DFT results

Cs₄SeS₅ in Cm, lattice parameters set to Fr₄SeS₅ values by DD-RSH-CAM -> calculated band gap 3.5 eV
intermetallic Ag₃Cu in P6₃/mmc by HSEsol+SOC -> calculated band gap 0.0 eV
thorium nitride bromide in P4/nmm, biaxially strained by -1.5% in the (001) plane, cell otherwise fixed by DFT-HSE06 (remark: doubtful: it relaxed to a cell whose proportions differ from the given one's by over 8%) -> calculated band gap 3.7 eV
B7NAs6 in I-4m2 by DFT-HSE06 -> calculated minimum vertical band gap 0.937 eV, hole effective mass (harmonic mean over directions) 0.262 m0
YAgSe2 in P2/m by DFT (LDA) (remark: doubtful: it includes the strain energy of another functional's geometry) -> E_f -1.2 eV atom⁻¹
Rb2NbSeBr5 in I4mm by DD-RSH-CAM -> calculated band gap 3.3 eV
CuGa3P2S2 in P-4m2 by PET-OMat-S (machine-learned potential) (remark: without LO-TO splitting) -> highest phonon wavenumber at q = 0 (without LO–TO splitting) 368 1/cm
Pd₃TeSe₅ in R3 by DFT-PBEsol -> E_f -0.3 eV atom⁻¹
Mg₂TeH₂ in I4/mmm by PET-MAD-S 1.6 (machine-learned potential) -> bulk modulus K 57 GPa
TaAl in P21/m by DFT (LDA) (remark: doubtful: it includes the strain energy of another functional's geometry) -> E_f -0.2 eV atom⁻¹; vs measured: TaAl (phase not stated): formation enthalpy = -19.2 kcal/mol, or -0.416 eV/atom (298 K)
niobium molybdenum sulfide (Nb₃MoS₈) in R3m, (0001) biaxial strain, ε = +3% by r2SCAN+D3(BJ) -> electronic DOS in a window of about ±0.4 eV centered on the Fermi energy 0.651 states/eV per atom, ΔE vs. the undeformed cell 26.33 meV/atom, mean in-plane stress σ∥ (positive = tensile) 6.981 GPa
In5Al2P4As3 in R3m by GFN1-xTB (tight binding) -> volume 25 Å³ per atom
Sr₂SCl₂ in R3̄m by vdW-DF3-opt2 -> Hill-averaged shear modulus GH 12.21 GPa, Young's modulus (Voigt–Reuss–Hill average) 31.05 GPa, elastic stiffness coefficient c11 59.41 GPa, elastic stiffness coefficient c12 16.89 GPa, elastic stiffness coefficient c13 12.56 GPa
intermetallic Y₃Mg in Pm3̄m, lattice parameters set to Y₃Al values by DFT-PBEsol -> avg. NN distance rNN 3.333 angstrom, average nearest-neighbor distance at the 12-coordinate Mg site 3.333 angstrom
cubic germanium telluride by LAK -> E_f 0.1 eV atom⁻¹; vs measured: GeTe (R3m): formation enthalpy = -33.5 kJ/mol
rubidium tellurite in P321 by r2SCAN+D3(BJ) -> static relative permittivity 7